Simulation summary

r²SCAN molecular dynamics predicts that the recoil ejection of HfF from the surface of fluorine-modified monoclinic HfO2(-111) (formerly bare, O substituted by 2 F, 1.5 per nm²) (kick along the outward normal to the group HfF as a whole with ligands that it shared with its neighbours, which has 6 Hf-O and 1 F-Hf bonds to the surface and whose Hf lies 1.93 Å below the highest atom, 1.31 nm² cell at 0 K, one trajectory after a recoil of 25.41 eV, the departing fragment being the kicked atoms with any ligands that hung on them, less any that have broken away) has a perpendicular kinetic energy of the ejecting fragment, t = 231.02 fs of 3.99 eV. r²SCAN molecular dynamics predicts that the recoil ejection of Si(OH)2 from the surface of α-quartz SiO2(0001) with 9.7 geminal silanols per nm² (kick along the outward normal to the group Si(OH)2 as a whole, which has 2 Si-O bonds to the surface and whose Si lies 1.00 Å below the highest atom, 1.44 nm² cell at 0 K, one trajectory after a recoil of 17.04 eV, the departing fragment being the kicked atoms with any ligands that hung on them, less any that have broken away) (remark: may be off, as the trajectory didn't conserve energy well) has a perpendicular kinetic energy of the ejecting fragment, t = 7.45 fs of 14.31 eV, a perpendicular kinetic energy of the ejecting fragment, t = 16.48 fs of 9.35 eV, a perpendicular kinetic energy of the ejecting fragment, t = 26.6 fs of 5.03 eV, a perpendicular kinetic energy of the ejecting fragment, t = 42.45 fs of 1.42 eV, a perpendicular kinetic energy of the ejecting fragment, t = 72.28 fs of 0.44 eV and a perpendicular kinetic energy of the ejecting fragment, t = 119.58 fs of 0.18 eV.